Within GGA-PBE, the zinc mercury telluride Zn3HgTe4 [R3m, rhombohedral] is found to have a calculated minimum vertical band gap of 0.230 eV.